Computed values

Q: What does r2SCAN give for the (10-13) surface of neodymium copper silicide NdCuSi (space group P6_3/mmc)?
A: The surface energy σ is 1.38 J/m^2.

Task: estimate the r²SCAN+rVV10 result for the (0001) surface of potassium lanthanum beryllium oxide KLaBe3O5 (space group P321).
Answer: surface energy σ 0.35 J/m^2